| Compound | Space group | Case | Theory | Remark | Result |
|---|---|---|---|---|---|
| ZnK2Cs2Sb2 | R-3m, no. 166 | neutral Sb vacancy (V_Sb), calculated in a cell of 28 atoms | vdW-DF-C09 | doubtful: the moment doesn't fit the electron count, so bands are partly filled on this k-mesh | total spin magnetic moment of the cell 0.750 μ_B; maximum atom-resolved spin moment 0.178 μ_B |
| PtRbCsC2 | P3m1, no. 156 | neutral Cs on the Rb site (Cs_Rb), 30-atom simulation cell, with respect to the elemental phases | r2SCAN meta-GGA | - | formation energy -0.1 eV |